DFT results

| Compound | Case | Functional | Remark | Segregation energy from a substitutional site in bulk W (negative if bound) [eV] |
|---|---|---|---|---|
| Co at the Σ7 (321)[-111] symmetric tilt grain boundary in bcc W | most stable interstitial site, one solute atom per 0.94 nm² | DFT-r2SCAN | this method missed its lab check | -0.61 |